ordered ZnS0.5Se0.5 in R3m, #160, +1.6% [0001] uniaxial strain, lateral dimensions fixed
functional: PBEsol
ΔE vs. the undeformed cell: 1.874 meV per atom
σ_uniaxial (tensile > 0): 2.021 GPa

HfSTe, two-dimensional structure, under an in-plane biaxial strain of +0.75%
functional: PBEsol
ΔE vs. the undeformed cell: 1.044 meV per atom
average in-plane stress (tensile positive): 0.499 N/m

Au4BiPb in F-43m, #216, (001) biaxial strain, ε = +0.8%
functional: MACE-MPA-0 (machine-learned potential)
ΔE vs. the undeformed cell: 0.411 meV per atom
average in-plane stress (tensile positive): 0.362 GPa

ordered Ag2Sb0.5As0.5 in P4mm, #99, +1.5% strain applied along the [100] axis
functional: PET-OMat-S (machine-learned potential)
ΔE vs. the undeformed cell: 0.557 meV per atom
σ_uniaxial (tensile > 0): 0.614 GPa

α-N4Si3, [0001], [1-100] shear strain component = +5.4%
functional: GFN1-xTB (tight binding)
ΔE vs. the undeformed cell: 8.535 meV per atom
shear stress component: 4.426 GPa

ordered Sn0.25Si0.25Ge0.5 in R3m, #160, (0001) biaxial strain, ε = +0.8%
functional: MACE-MPA-0 (machine-learned potential)
ΔE vs. the undeformed cell: 1.079 meV per atom
average in-plane stress (tensile positive): 0.845 GPa

cubic AlLaO3, -1% strain applied along the [001] axis
functional: MS2
ΔE vs. the undeformed cell: 1.096 meV per atom
σ_uniaxial (tensile > 0): -3.020 GPa

GdO3Y in P3m1, #156, -2% strain applied along the [1-100] axis
functional: PET-OMat-S+D3(BJ) (machine-learned potential)
ΔE vs. the undeformed cell: 1.499 meV per atom
σ_uniaxial (tensile > 0): -1.845 GPa

In2GaAl2P5 in Cm, -3% biaxial strain in the (010) plane, other dimensions held
functional: PET-OMat-S (machine-learned potential)
ΔE vs. the undeformed cell: 23.32 meV per atom
average in-plane stress (tensile positive): -5.794 GPa

Pb4Pt in P4/nbm, #125, (100) biaxial strain, ε = -0.75%
functional: EAM (force field)
ΔE vs. the undeformed cell: 0.281 meV per atom
average in-plane stress (tensile positive): -0.204 GPa

ordered Ba0.5Ca0.5TiO3 in P4mm, #99, (001) biaxial strain, ε = +3%
functional: MACE-MPA-0 (machine-learned potential)
ΔE vs. the undeformed cell: 13.45 meV per atom
average in-plane stress (tensile positive): 6.429 GPa

ordered Ge0.125Si0.875 in P-4m2, #115, (001) biaxial strain, ε = -1%
functional: GFN1-xTB (tight binding)
ΔE vs. the undeformed cell: 1.824 meV per atom
average in-plane stress (tensile positive): -1.328 GPa